Simulation summary

tungsten hexaazide in P-3, No. 147 | derived from HSE06, and from the study of self-trapping (r2SCAN+rVV10, with the carrier's self-interaction removed), with any spin-orbit correction | computed separation of the self-trapped hole level from the CBM (any SOC correction included in the gap): 1.60 eV
Ba16Hf15TeO48 in R3m, No. 160 | derived from HSE06, and from the study of self-trapping (r2SCAN, with the carrier's self-interaction removed), with any spin-orbit correction | computed separation of the self-trapped hole level from the CBM (any SOC correction included in the gap): 1.03 eV
Na2GaAlO4 (sodium gallium aluminum oxide) in Pc, No. 7 | derived from HSE06, and from the study of self-trapping (r2SCAN+rVV10, with the carrier's self-interaction removed), with any spin-orbit correction | computed separation of the self-trapped hole level from the CBM (any SOC correction included in the gap): 3.38 eV
K7SrAl8O15N in P-1, No. 2 | derived from HSE06, and from the study of self-trapping (r2SCAN, with the carrier's self-interaction removed), with any spin-orbit correction | computed separation of the self-trapped hole level from the CBM (any SOC correction included in the gap): 1.74 eV